Computed values

1. intermetallic La$_2$AuGa$_3$Al$_4$ (P-4m2, tetragonal): r²SCAN EFG tensor eigenvalue V$_{zz}$ for La -3.09 ×10²¹ V/m², La quadrupolar asymmetry parameter η$_Q$ 0.69, magnitude of C$_Q$(La) 15.4 MHz, highest La NQR frequency 3.14 MHz